As2 Se3 (Pnma), (100) slab, Se termination above AsSe
functional: r2SCAN+rVV10
outward shift δz of outer Se atoms with respect to mid-slab: 0.02 Å